Computed values

crystal; symmetry; case; functional; remark; ionization potential [eV]
Cd2Mg2S3Te; No. 160; (11-20) surface plane, thickness t = 4.2 Å; HSE06; -; 6.58
S5SeSn2V; No. 8; 2D sheet, 2L; r2SCAN+D3(BJ); doubtful; 6.30